Computed values

According to optB88-vdW, trigonal Ca1 O6 Pt1 Rh1 (P312) has a D(E) averaged from about 0.2 eV below to about 0.2 eV above E_F of 0.457 states/eV per atom, a spin polarization ratio near the Fermi energy of -25.73 % and a maximum local spin moment of 0.980 μB.
According to LDA, cubic Cd2 Ir1 (Fm-3m) has a lowest zone-center optical phonon frequency (negative if imaginary) of 149.5 cm⁻¹.
According to SCAN, tetragonal Al2 Ga1 Ta1 (I4/mmm) has a D(E) averaged from about 0.2 eV below to about 0.2 eV above E_F of 0.120 states/eV per atom.
At the LDA level, B4PAsSb2 (I-42m) (+1.5% biaxial strain in the (001) plane) shows a strain-induced change in total energy of 5.433 meV atom⁻¹ and an average of the two in-plane principal stresses (tension taken as positive) of 3.872 GPa.
At the r²SCAN level, tetragonal Ag1 N1 Ti2 Zr1 (P4/mmm) shows a length of lattice vector a of 4.154 Å, a unit-cell edge length c of 4.448 Å, a density ρ of 6.681 g/cc, a mean distance to the closest neighbouring atom of 2.279 Å and a mean nearest-neighbour (NN) distance of silver for a coordination number of 12 of 3.008 Å.
At the r²SCAN level, tetragonal Ge1 Ti1 Zr1 (I4/mmm) (on the lattice of TiVGe) shows a mean distance to the closest neighbouring atom of 2.460 Å and an average nearest-neighbor distance at the 8-coordinate Zr site of 2.637 Å.
According to SOGGA, HfCo2Ga (Fm-3m) has a D(E) averaged from about 0.2 eV below to about 0.2 eV above E_F of 0.443 states/eV per atom, a mean magnitude of the group velocity on the Fermi surface of 3.290 10⁵ m/s, a spin polarization ratio near the Fermi energy of 56.92 % and a maximum local spin moment of 0.553 μB.
At the LAK level, cubic Ag2 Hf1 Mg1 (Fm-3m) shows an E_f of 0.10 eV atom⁻¹.
At the r²SCAN level, monoclinic Cd2 S1 Te1 (Cm) shows a volume of 24.8 Å3/atom.
At the PET-OMAD-S (machine-learned potential) level, trigonal As3 In6 N1 P2 (P3m1) (+2% biaxial strain in the (0001) plane, other dimensions held) shows a strain-induced change in total energy of 8.851 meV atom⁻¹ and an average of the two in-plane principal stresses (tension taken as positive) of 2.693 GPa.
According to MACE-MPA-0 (machine-learned potential), tetragonal Bi2 Eu1 I1 O4 (P4/mmm) has an E_f of -1.84 eV atom⁻¹.
At the SevenNet-l3i5+D3(BJ) (machine-learned potential) level, trigonal Al2 Se5 Zn2 (P-3m1) shows a C44 of 11.74 GPa and a Poisson's ratio (Voigt–Reuss–Hill average) of 0.299.